Simulation summary

Formula & Space group & Functional & ΔHf [eV atom⁻¹] \\
\hline
ScYO3 & Cm & PBEsol & -3.51 \\